PBE run on Sr2TiSnO6 (P4/m), -2.25% biaxial strain parallel to (110) (remark: doubtful) finished: maximum first-shell bond length around titanium = 1.995 Å
PBE+U run on GdTiB3C (Pbam) finished: cell length a = 5.796 Å, lattice parameter b = 11.54 Å, unit-cell parameter c = 3.684 Å
LDA run on Ta2O5 (Cmmm) finished: cell length a = 3.822 Å, lattice parameter b = 12.95 Å, unit-cell parameter c = 3.848 Å, crystallographic density D_x = 7.706 g/cm3, average nearest-neighbor distance = 1.927 Å, minimum distance from Ta to its nearest neighbors = 1.895 Å; vs measured: Ta2O5 (phase not stated): density = 8.2 g/cm³ (printed as specific gravity)
RPBE run on GaBSb2 (P3m1) finished: calculated VBM–CBM gap = 0.00 eV
PBEsol run on GeHfCSn (R3m), at 3 gigapascals finished: cell length a = 3.629 Å, unit-cell parameter c = 20.89 Å, crystallographic density D_x = 7.984 g/cm3, average nearest-neighbor distance = 2.277 Å, minimum distance from Hf to its nearest neighbors = 2.172 Å, maximum first-shell bond length around hafnium = 2.172 Å
PBEsol run on CoPt2Cu2 (R3m), under uniaxial strain of -3% in the [11-20] direction finished: net magnetization = 0.38 Bohr magnetons per atom
PBE run on WTe2, two-dimensional crystal, uniaxial strain of +1.6% in the sheet plane, transverse to the shortest primitive vector finished: calculated minimum direct band gap = 0.940 eV
r2SCAN+rVV10 run on GeSb2S4 (R3m) finished: calculated minimum direct band gap = 0.235 eV
PBE run on TaNb2V2N5 (R3m) finished: formation energy = -0.94 eV/atom
PBE run on IrCu (P-6m2) finished: density of electronic states g(E) within roughly 0.2 eV on either side of the Fermi level = 1.226 states/eV per atom, mean Fermi speed = 2.916 10⁵ m/s, G_VRH = 84.53 GPa, Young's modulus (Voigt–Reuss–Hill average) = 226.1 GPa, elastic stiffness constant C11 = 424.3 GPa, elastic stiffness constant C12 = 204.8 GPa
PBEsol run on ZnHgSSe (P3m1) finished: formation energy = -0.43 eV/atom
PBE0 run on LiMnO2 (P2/c) finished: net magnetization = 0.00 Bohr magnetons per atom
MACE-MPA-0 (machine-learned potential) run on PtNiGeSi (Pmn2_1) finished: cell volume per atom = 14.5 Å³/atom
PBE run on La2Ni9Al (Cmmm) finished: cell volume per atom = 14.5 Å³/atom
PET-OMAD-S (machine-learned potential) run on Ga4P3As (Cm), +1.5% uniaxial strain along [010] finished: E_strain = 1.626 meV/atom, stress along the uniaxial loading direction (positive for tension) = 1.653 GPa
RPBE run on NbMoN2 (Pmm2) finished: density of electronic states g(E) within roughly 0.2 eV on either side of the Fermi level = 0.417 states/eV per atom